Crystal & Symmetry & System & Theory & Result \\
\hline
AuAl2 intermetallic & Fm-3m, cubic & Sc_Au defect & r2SCAN & q_Bader(Sc) 1.52 e; μ(Sc) 0 μ_B; relaxation volume 0.9 Å3; shortest Sc-Al interatomic distance 2.82 angstrom; shortest Sc-Au interatomic distance 2.92 angstrom \\
one Sc atom on a substrate-free 1T-HfS2 single layer with an isolated S vacancy in the upper atomic plane of S & - & at the site where it settles coming from above & r2SCAN+rVV10 & QTAIM charge of Sc 1.20 e; nearest-neighbour Sc–S distance 2.45 angstrom; nearest-neighbour Sc–Hf distance 3.12 angstrom \\